{"formula": "V₄SiAs₂", "sg": "I4/mcm", "xc": "r2SCAN", "total magnetic moment per atom [Bohr magnetons per atom]": 0.00}
{"formula": "La₂Ni₄Al₃", "sg": "Cmce", "xc": "r2SCAN", "plasma frequency [eV]": 2.52, "RMS Fermi velocity [×10⁵ m/s]": 2.38, "product of electrical resistivity ρ and carrier mean free path λ [×10⁻¹⁶ Ω m²]": 20.3, "smallest intraband plasma frequency [eV]": 2.05, "plasma frequency along the direction where it is highest [eV]": 2.77, "best-axis ρλ [×10⁻¹⁶ Ω m²]": 16.8}
{"formula": "TlAgB₂Cl₈", "sg": "R-3", "xc": "r2SCAN+rVV10 shifted to the HSE06 gap", "photon energy hν at the 1 per micron onset of direct absorption [eV]": 5.87, "calculated energy difference ΔE (absorption onset minus band gap) [eV]": 0.30, "photon energy hν at the 10 per micron onset of direct absorption [eV]": 6.39, "direct absorption coefficient at 589 nm [per μm]": 0.00, "ideal solar cell efficiency η (thickness L = 0.5 μm, direct absorption) [%]": 0.0}
{"formula": "K₂LiUTe₄", "sg": "P2/m", "xc": "r2SCAN+rVV10", "E_hull [meV/atom]": 75, "atomisation energy per atom [eV/atom]": 3.51, "volumetric mass density [g/cm3]": 5.07, "DFT+SOC formation energy [eV/atom]": -1.089}
{"formula": "Li₃Pb₂PaS₆", "sg": "C2/m", "xc": "r2SCAN", "non-SOC r2SCAN band gap [eV]": 1.56}
{"formula": "K(NH₃)₂NH₂", "sg": "C222₁", "xc": "r2SCAN+rVV10", "calculated direct band gap [eV]": 3.03}
{"formula": "Pd₂CuIn", "sg": "Pmmn", "xc": "r2SCAN", "5p orbital population per In atom (occupied states)": 2.2, "barycentre of the filled part of the In 5p band referenced to the Fermi energy [eV]": -3.71}
{"formula": "ZrTiNi₂", "sg": "R-3m", "xc": "r2SCAN", "real part of the dielectric function at 633 nm": 2.1, "ε2 at 633 nm": 23}
{"formula": "Fr₂OsBrClF₄", "sg": "Fmm2", "xc": "r2SCAN", "Os-projected spin moment magnitude from a calculation with spin-orbit coupling [μ_B]": 0.93}
{"formula": "Sc5In", "sg": "Cm", "xc": "r2SCAN", "average volume per atom [Å³/atom]": 24.0}
{"formula": "Na₂Nb₂MoS₆", "sg": "R32", "xc": "r2SCAN", "mean Na Bader volume [Å³]": 9.6, "mean Nb Bader volume [Å³]": 12.8, "mean Mo Bader volume [Å³]": 13.8, "mean S Bader volume [Å³]": 25.1}
{"formula": "Mo₅Ge₃C", "sg": "P6₃/mcm", "xc": "r2SCAN", "Mo 4d projected DOS at the Fermi level (states/eV per Mo atom)": 1.07, "Ge 4s projected DOS at the Fermi level (states/eV per Ge atom)": 0.019, "Ge 4p projected DOS at the Fermi level (states/eV per Ge atom)": 0.067, "C 2p projected DOS at the Fermi level (states/eV per C atom)": 0.047}
{"formula": "KLiTe₂", "sg": "Pnma", "xc": "r2SCAN+rVV10", "average volume per atom [Å³/atom]": 31.8}
{"formula": "LiHC₂O₂", "sg": "P-1", "xc": "r2SCAN", "nearest-neighbour bond length d(H–C) [angstrom]": 1.08, "nearest-neighbour bond length d(C–O) [angstrom]": 1.26, "nearest-neighbour bond length d(Li–O) [angstrom]": 1.93}
{"formula": "Ba2Ni5Ge4", "sg": "C2/m", "xc": "r2SCAN", "imaginary dielectric function ε2 (interband only) at 3 eV": 8.8, "imaginary dielectric function ε2 (interband only) at 5 eV": 7.2}
{"formula": "CsLi3Np2S6", "sg": "C2/m", "xc": "r2SCAN+rVV10", "average volume per atom [Å³/atom]": 25.6}
{"formula": "NiMn5S8", "sg": "F-43m", "xc": "r2SCAN", "mean Ni Bader volume [Å³]": 13.4, "mean Mn Bader volume [Å³]": 10.5, "mean S Bader volume [Å³]": 22.9}
{"formula": "calcium monosulfide", "sg": "P6₃/mmc", "xc": "r2SCAN", "electron DOS effective mass [m_0]": 1.3, "CB effective density of states at 300 K [per cm³]": 3.9e+19, "E_CB2 − E_CB1 [eV]": 1.49, "effective mass of a hole (m*h) [m_0]": 0.81, "m*_DOS,h [m_0]": 1.2, "effective density of states at the valence band edge at 300 K [per cm³]": 3.5e+19}
{"formula": "Co3(SeO3)3·H2O", "sg": "P-1", "xc": "r2SCAN+U", "C45 [GPa]": -3.0, "C46 [GPa]": -3.1, "C56 [GPa]": -1.4}
{"formula": "Ba₃AsN", "sg": "Pnma", "xc": "r2SCAN+rVV10", "electron DOS effective mass [m_0]": 0.83, "CB effective density of states at 300 K [per cm³]": 1.9e+19, "E_CB2 − E_CB1 [eV]": 0.23, "effective mass of a hole (m*h) [m_0]": 0.81, "m*_DOS,h [m_0]": 1.3, "effective density of states at the valence band edge at 300 K [per cm³]": 3.7e+19}
{"formula": "Ba₃PdO", "sg": "C2/c", "xc": "r2SCAN+rVV10", "ρλ along the worst axis [×10⁻¹⁶ Ω m²]": 121}
{"formula": "Cs2Zr(AsO4)2", "sg": "P-3", "xc": "r2SCAN+SOC", "spin splitting of the valence band [meV]": 0.00, "valence-band spin-splitting coefficient α [eV Å]": 0.00, "SOC-induced conduction-band spin splitting [meV]": 0.00, "spin-splitting coefficient α for conduction electrons [eV Å]": 0.00}
{"formula": "GaPaSnO6", "sg": "P-31c", "xc": "r2SCAN", "VB1–VB2 splitting [eV]": 0.13}
{"formula": "LiMo₂O₅(AsO₄)", "sg": "Pmmn", "xc": "r2SCAN", "2p orbital population per O atom (occupied states)": 4.8, "barycentre of the filled part of the O 2p band referenced to the valence band edge Ev [eV]": -2.32}